DFT results

compound & space group & case & theory & remark & result \\
\hline
Co$_{2}$Ni$_{2}$AgAl$_{5}$ & #10 & - & r²SCAN-L & - & density of states within about 0.2 eV of the Fermi energy 0.499 states/eV per atom \\
Ni$_{4}$Sn & #166 & - & TM & - & density of states within about 0.2 eV of the Fermi energy 1.173 states/eV per atom; DOS spin polarization near E$_{F}$ -60.76 %; max. atomic spin moment m$_{s}$ 0.728 μB \\
TaCdCu & #129 & - & r2SCAN & - & density of states within about 0.2 eV of the Fermi energy 0.542 states/eV per atom \\
Ti$_{2}$NbB$_{4}$ & #71 & - & r2SCAN & - & density of states within about 0.2 eV of the Fermi energy 0.283 states/eV per atom \\
TiPt2Al4 & R-3m & - & r2SCAN & - & density of states within about 0.2 eV of the Fermi energy 0.509 states/eV per atom; DOS spin polarization near E$_{F}$ 63.43 %; max. atomic spin moment m$_{s}$ 0.728 μB \\
Ti$_{2}$VMo$_{2}$ & #166 & at 6 GPa & WC & - & density of states within about 0.2 eV of the Fermi energy 1.255 states/eV per atom \\
CS$_{2}$ & #194 & at 1.5 GPa & HSE06+D3(BJ) & - & density of states within about 0.2 eV of the Fermi energy 0.386 states/eV per atom; H − H(Pnma) 1430 meV atom⁻¹ \\
CrGeO3 & Pmma & no spin & r²SCAN+rVV10 & - & density of states within about 0.2 eV of the Fermi energy 0.451 states/eV per atom; energy relative to the FM-initialized state 1509 meV per Cr atom \\
beta-W & - & - & AM05 & - & density of states within about 0.2 eV of the Fermi energy 0.300 states/eV per atom \\
BaCoGa$_{6}$ & #123 & - & PBEsol & - & density of states within about 0.2 eV of the Fermi energy 0.444 states/eV per atom \\
PtPdHgIn & #47 & - & WC & - & density of states within about 0.2 eV of the Fermi energy 0.450 states/eV per atom; avg. Fermi velocity v$_{F}$ 6.584 10⁵ m/s \\
CdIn7 & Fm-3m & - & LAK & doubtful & density of states within about 0.2 eV of the Fermi energy 0.329 states/eV per atom \\
In4N2AsSb & P-4m2 & +0.5% uniaxial strain along [100] & HSE06 & - & density of states within about 0.2 eV of the Fermi energy 0.154 states/eV per atom \\
BaLaTi$_{2}$O$_{6}$ & #123 & at 5 GPa & SCAN & - & density of states within about 0.2 eV of the Fermi energy 0.263 states/eV per atom \\
NbMo$_{7}$ & #123 & at 5 GPa & r2SCAN & - & density of states within about 0.2 eV of the Fermi energy 0.503 states/eV per atom \\
InBAs$_{2}$ & #160 & - & SCAN & - & density of states within about 0.2 eV of the Fermi energy 0.056 states/eV per atom \\
FeIr$_{4}$In$_{3}$ & #123 & +1.2% biaxial strain in the (001) plane & GAM & doubtful: it relaxed to a cell whose proportions differ from the given one's by over 8% & density of states within about 0.2 eV of the Fermi energy 0.802 states/eV per atom; DOS spin polarization near E$_{F}$ -39.06 %; max. atomic spin moment m$_{s}$ 3.419 μB; total energy per atom referenced to zero strain 1.687 meV atom⁻¹; direction-averaged in-plane stress σ$_{ip}$ (positive for tension) 0.480 GPa \\
TaPd & #129 & +3% biaxial strain in the (001) plane, other dimensions held & PBEsol & - & density of states within about 0.2 eV of the Fermi energy 0.577 states/eV per atom; avg. Fermi velocity v$_{F}$ 4.282 10⁵ m/s; total energy per atom referenced to zero strain 41.60 meV atom⁻¹; direction-averaged in-plane stress σ$_{ip}$ (positive for tension) 13.26 GPa \\
Ti$_{6}$CoPt & #139 & +2% biaxial strain in the (001) plane & LDA & doubtful: the average over energy may be far from the value at the Fermi level itself, and can even change the other way & density of states within about 0.2 eV of the Fermi energy 1.311 states/eV per atom \\
TiPd$_{2}$Ag$_{4}$ & #12 & -0.5% uniaxial strain along [010] & r2SCAN & - & density of states within about 0.2 eV of the Fermi energy 0.443 states/eV per atom \\
Ca$_{2}$Ni$_{2}$O$_{5}$ & #123 & +3.6% biaxial strain in the (110) plane, other dimensions held & LDA & - & density of states within about 0.2 eV of the Fermi energy 0.762 states/eV per atom \\
AuCu$_{2}$In$_{2}$ & #107 & - & rMS-RPBEl & - & density of states within about 0.2 eV of the Fermi energy 0.357 states/eV per atom \\
FeSi & #191 & - & PBEsol & - & density of states within about 0.2 eV of the Fermi energy 0.714 states/eV per atom; DOS spin polarization near E$_{F}$ -62.59 %; max. atomic spin moment m$_{s}$ 1.142 μB; magneto-crystalline anisotropy energy per atom (positive values indicate an easy axis) 0.061 meV atom⁻¹; K$_{u}$ 0.780 MJ/m³; element-resolved orbital moment for the most magnetic element 0.039 μB \\
Pt$_{5}$Au & #123 & - & PBEsol & - & density of states within about 0.2 eV of the Fermi energy 1.468 states/eV per atom; VRH shear modulus G 58.25 GPa; E$_{Hill}$ 162.7 GPa; c$_{11}$ 363.6 GPa; c$_{12}$ 203.3 GPa; c$_{13}$ 230.6 GPa \\